Crystal & Symmetry & Case & Theory & Remark & Result \\
\hline
Pt2NiIn & P4/mmm & - & PBEsol & - & compression modulus 210 GPa \\
trigonal TiTaGaC & P-3m1 & -3% biaxial strain parallel to (0001) & PBEsol & - & average volume per atom 13.1 Å³/atom \\
orthorhombic YPd & Cmcm & uniaxial [010] strain of +2.4%, laterally clamped & HSE06 & - & calculated VBM–CBM gap 0.00 eV \\
trigonal Ga$_{4}$NAs$_{2}$P & P3m1 & - & PBEsol & without LO-TO splitting & highest-frequency Γ mode without LO–TO splitting 580 cm⁻¹ \\
monoclinic AgAuSe$_{2}$ & C2/m & - & HISS & doubtful: it relaxed to a cell whose proportions differ from the given one's by over 8% & calculated minimum direct band gap 2.110 eV \\
rhombohedral RbHS & R3m & - & optPBE-vdW & - & calculated VBM–CBM gap 3.09 eV \\
trigonal MgZn$_{7}$SSe$_{7}$ & P3m1 & - & HSE06 & - & calculated VBM–CBM gap 2.54 eV \\
Na2ThAs2 & P-3m1 & -1.2% biaxial strain in the (11-20) plane & r²SCAN+SOC & - & average volume per atom 25.9 Å³/atom \\
trigonal BaCdBiH & P3m1 & using the BaMgBiH cell parameters & HSE06 & - & calculated minimum direct band gap 0.951 eV \\
MgBeCd4Se2Te4 & C2 & +2% uniaxial strain along [010], other dimensions held & PBEsol & doubtful & average ε$_{∞}$ 7.940; static refractive index n(0) averaged over directions 2.818 \\
triclinic Ba$_{4}$Ca$_{4}$Ga$_{3}$Sn & P1 & - & PBEsol & - & compression modulus 22 GPa \\
33R-SiC & - & -1% biaxial strain parallel to (11-20) & PET-OMat-S (machine-learned potential) & - & energy relative to the unstrained structure 3.631 meV atom⁻¹; avg. in-plane stress (+ = tension) -5.554 GPa \\
trigonal Pd$_{9}$Al$_{2}$Cd & P-3m1 & - & MS-B86bl & - & average volume per atom 14.9 Å³/atom \\
LiMgSc2Pt2 & P-1 & - & rev-vdW-DF2 & - & average volume per atom 17.8 Å³/atom \\
orthorhombic BaAu$_{2}$SnSe$_{4}$ & I222 & - & MS-PBEl & - & calculated minimum direct band gap 0.963 eV \\
tetragonal RuZn$_{2}$ & P4/mmm & - & PBEsol & - & lowest Γ-point phonon frequency excluding acoustic modes (imaginary reported as negative) 73.45 cm⁻¹; ab-plane electron-phonon resistivity at 300 K 16.45 μΩ-cm; c-axis electron-phonon resistivity at 300 K 16.55 μΩ-cm; electron-phonon coupling constant λ 0.402; conduction-electron mean free path at 300 K 7.589 nm \\